Mg2VO3 [Immm] | HSE06, on the structure from r2SCAN+U, of the electrons alone, at long wavelengths | refractive index anisotropy (Δn) 0.100 | refractive index n 1.921
Cs<sub>2</sub>Hf(BO<sub>3</sub>)<sub>2</sub> [No. 166] | r2SCAN, of the electrons alone, at long wavelengths | refractive index anisotropy (Δn) 0.141 | refractive index n 1.744
4H-ZnS | r2SCANh, of the electrons alone, at long wavelengths | refractive index anisotropy (Δn) 0.013 | refractive index n 2.273 [experimental value: ZnS (sphalerite, F-43m): refractive index = 2.368 (visible); ZnS (wurtzite, P63mc): size of the birefringence = 0.02]
AgHg<sub>2</sub>AlS<sub>4</sub> [No. 121] | HSE06, of the electrons alone, at long wavelengths | refractive index anisotropy (Δn) 0.041 | refractive index n 2.486
beta-CuNb<sub>2</sub>O<sub>6</sub> | HSE06, on the structure from r2SCAN+U, of the electrons alone, at long wavelengths | refractive index anisotropy (Δn) 0.023 | refractive index n 2.232
Ba3Hf2O7 [I4/mmm] | r2SCAN0, of the electrons alone, at long wavelengths | refractive index anisotropy (Δn) 0.009 | refractive index n 1.946
Ga<sub>2</sub>Se<sub>5</sub> [No. 12] | r2SCAN, of the electrons alone, at long wavelengths | refractive index anisotropy (Δn) 1.176 | refractive index n 2.963
WSb<sub>14</sub>O<sub>24</sub> [No. 1] | r2SCANh, of the electrons alone, at long wavelengths | refractive index anisotropy (Δn) 0.054 | refractive index n 1.960
ThNCl [No. 129] | r2SCAN, of the electrons alone, at long wavelengths | refractive index anisotropy (Δn) 0.188 | refractive index n 2.334
ZrSnO4 [P2/c] | r2SCANh, of the electrons alone, at long wavelengths | refractive index anisotropy (Δn) 0.066 | refractive index n 2.043
PbSnTe<sub>2</sub> [No. 166] | r2SCAN, of the electrons alone, at long wavelengths | refractive index anisotropy (Δn) 0.011 | refractive index n 5.777
MoO3 [Pbcn] | HSE06, of the electrons alone, at long wavelengths | refractive index anisotropy (Δn) 0.412 | refractive index n 2.148 [experimental value: MoO3 (Pnma): refractive index = 2.3]
ZnGa<sub>4</sub>As<sub>4</sub>S [No. 160] | r2SCAN, of the electrons alone, at long wavelengths | refractive index anisotropy (Δn) 0.095 | refractive index n 3.174
CaLa<sub>2</sub>SnO<sub>6</sub> [No. 148] | r2SCANh, of the electrons alone, at long wavelengths | refractive index anisotropy (Δn) 0.075 | refractive index n 1.992
Zr<sub>3</sub>GeO<sub>8</sub> [No. 121] | PBE0, of the electrons alone, at long wavelengths | refractive index anisotropy (Δn) 0.074 | refractive index n 2.113
Sc<sub>2</sub>SnO<sub>5</sub> [No. 38] | r2SCAN, of the electrons alone, at long wavelengths | refractive index anisotropy (Δn) 0.056 | refractive index n 1.968
SrMnTeO6 [P312] | HSE06, on the structure from r2SCAN, of the electrons alone, at long wavelengths | refractive index anisotropy (Δn) 0.338 | refractive index n 1.955
Cu3TaTe2S2 [Cmm2] | HSEsol, of the electrons alone, at long wavelengths | refractive index anisotropy (Δn) 0.184 | refractive index n 2.568
BaYAgSe<sub>3</sub> [No. 63] | HSEsol, of the electrons alone, at long wavelengths | refractive index anisotropy (Δn) 0.127 | refractive index n 2.544
SrCa<sub>2</sub>AlN<sub>3</sub> [No. 14] | r2SCAN, of the electrons alone, at long wavelengths | refractive index anisotropy (Δn) 0.040 | refractive index n 2.319
cuprite (Cu<sub>2</sub>O) | HSE06, of the electrons alone, at long wavelengths | refractive index anisotropy (Δn) 0.000 | refractive index n 2.500 [experimental value: refractive index = 2.787 (at 589 nm)]
ZrW<sub>2</sub>O<sub>8</sub> [No. 198] | r2SCANh, of the electrons alone, at long wavelengths | refractive index anisotropy (Δn) 0.000 | refractive index n 1.802
Ca<sub>2</sub>MoO<sub>4</sub> [No. 61] | HSE06, of the electrons alone, at long wavelengths | refractive index anisotropy (Δn) 0.147 | refractive index n 2.132
scheelite-type CaZnF<sub>4</sub> | r2SCAN, of the electrons alone, at long wavelengths | refractive index anisotropy (Δn) 0.008 | refractive index n 1.511 [experimental value: refractive index = 1.455 (at 589 nm, along c)]